Simulation summary

CaKSb (P4/nmm, no. 129) by r2SCAN+rVV10 -> density 2.90 g/cm³, energy above competing phases 12 meV/atom, cohesive energy 2.95 eV/atom
zinc-blende ZnS (F-43m) by r2SCAN -> density 4.13 g/cm³, energy above competing phases -599 meV/atom, cohesive energy 3.19 eV/atom [expt.: density = 4.087 g/cm³ (cubic, 298 K), cohesive energy = 3.11 eV per atom (zincblende)]
Pt8V3Ti(111) surface (Amm2, no. 38) by r2SCAN -> surface energy 2.21 J/m²
α-V2CuO6 by r2SCAN+U+rVV10 -> density 4.51 g/cm³, energy above competing phases -18 meV/atom
SnCaS2 (P2_1/m, no. 11) by HSE06+D3 -> calculated least direct gap 0.76 eV, calculated band gap with spin-orbit coupling 0.71 eV, density 4.09 g/cm³, energy above competing phases 50 meV/atom
ThP (Fm-3m), (100) surface by the study of adsorption in HSE06 (starting from r2SCAN's structures) -> adsorption energy of H by HSE06 0.33 eV, adsorption energy of CO by HSE06 -0.36 eV, adsorption energy of H less that of CO by HSE06 0.68 eV
Li2BaO4 (C2/c, no. 15) by HSE06 -> volume 12.3 Å³ per atom
VNa3O4 (Pnma, no. 62) by HSE06 -> calculated least direct gap 5.65 eV
ScSr2O3F (P4/nmm, no. 129) by r2SCAN -> volume 15.0 Å³ per atom
Ti2FeCo5 (P4/mmm) by r2SCAN, from the Fermi surface -> mean plasma frequency 3.88 eV
TiCaO3(10-14) surface (R3c, no. 161) by r2SCAN (remark: may be polar) -> surface energy 1.58 J/m²
Pd6Ca2Si (R-3m, no. 166) by r2SCAN -> net magnetic moment 0.00 μB per atom
TlDy15O23(O2) (P1) by r2SCAN -> depth of the self-trapped hole's level 2.71 eV, hole self-trapping energy 1.18 eV
SrMo2O4(AsO4)2 (P21/c), (010) surface by r2SCAN -> ionization potential 7.97 eV
NbHf4C4N (Cm, no. 8) by r2SCAN -> bulk modulus 263 GPa
Sc3Hg4N2 (P-3m1), (0001) surface by r2SCAN+rVV10 -> surface energy 0.72 J/m²
SnGaNi (P4/nmm, no. 129) by r2SCAN -> formation energy -0.19 eV per atom
Zr6N5 (C2/m, no. 12) by r2SCAN -> elongation of the equilibrium shape 1.02, flatness of the equilibrium shape 1, share of the equilibrium shape on its main form of face 67 %, mean surface energy of the equilibrium shape 1.58 J/m², formation energy of a 5 nm particle -1.609 eV per atom, sphericity of the equilibrium shape 0.81
Ni2Y5Sb (I4/mcm, no. 140) by r2SCAN -> net magnetic moment 0.00 μB per atom
Ni2B(211) surface (I4/mcm, no. 140) by the study of adsorption in HSE06 (starting from r2SCAN's structures) -> adsorption energy of H by HSE06 -0.68 eV, adsorption energy of CO by HSE06 -1.79 eV, adsorption energy of H less that of CO by HSE06 1.11 eV
Sn5Rh2MnRb3O16 (P-1, no. 2) by r2SCAN -> bulk modulus 62 GPa
Ni16LiGe15 (Pm, no. 6), dilute Li dopant by r2SCAN -> heat of solution of the dopant 0.08 eV, heat of solution of the dopant at saturation 0.67 eV, change of volume by one atom of the dopant -2.3 Å³, binding energy of the dopant with a vacancy 0.44 eV
TaMo5HTe6I2 (P31), (10-11) surface by r2SCAN -> surface energy 0.24 J/m²
Hf2Ga7NaN10 (P3m1, no. 156) by r2SCAN -> volume 11.8 Å³ per atom
BeMg2AsBrCl2 (P-3m1, no. 164) by HSE06 -> calculated band gap 2.02 eV
Ni2Ce7O16 (Cmmm, no. 65) by r2SCAN+U -> volume 13.0 Å³ per atom
Mo13As2 (I4/mmm, no. 139) by r2SCAN -> mean surface energy of the equilibrium shape 0.48 J/m², share of the equilibrium shape on its main form of face 86 %, flatness of the equilibrium shape 12.43, elongation of the equilibrium shape 1
KI (Pm-3m) by r2SCAN+rVV10 -> density 3.62 g/cm³, energy above competing phases 41 meV/atom, cohesive energy 2.84 eV/atom [expt.: KI (Fm-3m): cohesive energy = 125.1 kcal/mol; KI (NaCl type, Fm-3m): density = 3.12 g/cm³]
Co3W2Si (P6_3/mmc, no. 194) by r2SCAN -> density 13.40 g/cm³, energy above competing phases 24 meV/atom, cohesive energy 5.97 eV/atom, states at Fermi level 0.88 per eV per atom
Ag2Y7NaSi6As4 (Cm, no. 8) by r2SCAN -> net magnetic moment 0.00 μB per atom
Sc2BO(101) surface (Cmcm, no. 63) by r2SCAN -> work function 2.81 eV
PtPdSi2 (P2_1/m, no. 11) by r2SCAN -> bulk modulus 175 GPa